{"compound": "monoclinic HfO2", "space_group": "P21/c", "system": "C on O's site next to Sc on Hf's site, charge +2, spin 1/2, on the O site with 3 Hf at a mean 2.08 Å, about C1 symmetry", "method": "DD-PBE0 on HSE06 geometries", "net spin on all the C atoms [electrons]": 0.53, "net spin on all the Hf atoms [electrons]": 0.17, "net spin on all the O atoms [electrons]": 0.29, "net spin on all the Sc atoms [electrons]": 0.00}
{"compound": "α-cristobalite SiO2(101) with a single-silanol density of 4.9 nm⁻²", "system": "reaction Si-O-H* + SiMe3(NMe2) → Si-O-SiMe3* + HNMe2 (next cycle's ligand exchange; following O-H* + SiCl4 → O-SiCl3* + HCl and then O-SiCl3* + H2O → O-SiCl2(OH)* + HCl and then O-SiCl2(OH)* + H2O → O-SiCl(OH)2* + HCl and then O-SiCl(OH)2* + H2O → O-Si(OH)3* + HCl; the grafted Si is bonded to one O of the surface), 1.63 nm² cell", "method": "HSE06-D3(BJ)//r2SCAN+rVV10 with a ωB97M-V cluster correction", "remark": "not checked against measurements", "adsorption energy before reaction (negative if bound) [eV]": -0.99, "reaction energy (from the separated reactants to the separated products) [eV]": -1.02, "reaction energy (from the separated reactants to the adsorbed products, before desorption) [eV]": -1.35, "desorption energy of the gaseous product [eV]": 0.33}